Calculated properties

monoclinic RhZr2Ge (space group P21/m) / hybrid DFT (HSE06) / lowest optical phonon at the zone centre (negative if imaginary): 86.47 cm⁻¹
trigonal LaCaNaF6 (space group P3), -3% biaxial strain in the (0001) plane, other dimensions held / DFT-PBEsol / static dielectric constant: 8.7